Task: estimate the r2SCAN+rVV10 result for the band of the Si-O stretch of OH bonded to Si (2 modes per cell) at the reacting site before the step O-Ru(C5H5)* + H2O + H2O → O-Ru(OH)* + CpH + H2O (earlier: RuCp2 binds at O-H and loses Cp as CpH) on α-cristobalite SiO2(101) with a single-silanol density of 4.9 nm⁻² (1.6 nm² cell).
Answer: mean length of the stretching bonds 1.629 Å and Cartesian force constant between the bond's two atoms (along the bond) 26.2 eV/Å²